Compound  Space group  System  Functional  Remark  Result
Ag2BGaSSe3  P1, No. 1  +2% biaxial strain in (001), no Poisson relaxation  HSE  -  calculated smallest direct gap 2.007 eV
AlBInP3  Cm, No. 8  +2.4% uniaxial deformation along [010]  GGA-PBEsol  -  volume 18.7 Å³ per atom
CdInPS  R3m  -  PET-OMAD-S (machine-learned potential)  -  volume 25.1 Å³ per atom
Cu2NiS3SiTe  Cm, No. 8  -  r²SCAN  -  net moment 0.25 μB per atom
cubic HfV2  -  with the lattice vectors of TaV2  r2SCAN+rVV10  -  density of states within about 0.2 eV of the Fermi level 1.877 states/eV per atom
W3VCN  Imm2  +1.5% biaxial strain in the (010) plane  rev-vdW-DF2  -  density of states within about 0.2 eV of the Fermi level 0.419 states/eV per atom
BaF6Pb  R-3m, No. 166  with the lattice vectors of BaSnF6  HLE16  -  calculated smallest direct gap 3.694 eV
AlCuPt2  P4/mmm, No. 123  -  r²SCAN  -  volume 13.8 Å³ per atom
CoIrMo2Ru2Si6  Fmm2, No. 42  -  LDA  doubtful: it includes the strain energy of another functional's geometry  energy of formation -0.35 eV per atom
F6ScTl  R-3, No. 148  +3.6% uniaxial deformation along [0001]  r²SCAN  -  energy relative to the unstrained cell 2.060 meV/atom; uniaxial stress, positive in tension 1.331 GPa
Pb3S2Se2Sn  Cmmm, No. 65  at 6 gigapascals  HISS+SOC  -  volume 24.8 Å³ per atom
P2Te5  Fdd2, No. 43  -  GGA-PBEsol  -  hole mass (harmonic mean over directions) 0.376 m_e